crystal & space group & theory & N(E) within ~0.2 eV of E$_F$ [states/eV per atom] & polycrystalline shear modulus in the Voigt-Reuss-Hill approximation [GPa] & Young's modulus E in the Hill approximation [GPa] & C$_{11}$ [GPa] & C$_{12}$ [GPa] & C$_{13}$ [GPa] \\
\hline
Ti3TaAl2N2 & P3m1 & DFT-PBEsol & 0.441 & 122.9 & 300.0 & 330.3 & 104.4 & 104.4 \\